Computed values

r2SCAN+rVV10 gives SiH3(NSi2H6) adsorbed on a full inhibitor layer of aniline (bound by aniline → C6H6N* + ½ H2; 2.0 per nm²), less one molecule per cell, on clean W(110) surface (1.48 nm² supercell) a nearest-neighbor distance from the molecule's Si to surface W of 2.53 Å, a Δz of the precursor's Si from the undisturbed layer's top heavy atom, positive above it of -0.3 Å and a Bader charge of the adsorbate of -1.61 e.